Simulation summary

Task: estimate the LAK on r2SCAN geometries result for a Ga atom (bonded to 4 O; 3.15 Å from the defect) at interstitial H (charge -1; as H on metal; nearest metals Ga at 1.6 Å, In at 2.9 Å, Zn at 2.9 Å, In at 3.1 Å and Zn at 3.1 Å) in InGaZnO₄ in a low-density amorphous state at 4.75 g/cm³ (remark: such values missed their lab check; a learned potential made the glass; the structure isn't a minimum in HSE06; usually not the lowest form at this charge; includes a lasting rearrangement of the glass).
Answer: ⁷¹Ga NMR quadrupolar coupling parameter C_Q -20.1 MHz